According to r2SCAN, Ru₆GaGe (P-6m2) (remark: doubtful: the cell and its end members may not have kept one structure) has a mixing energy relative to Ru₃Ge and Ru₃Ga in the P63/mmc structure of -0.080 meV/atom.